Simulation summary

## GaAlN2 (space group R-3m), -1% biaxial strain in the (0001) plane
PBE0@PBE results
calculated smallest direct gap: 5.113 eV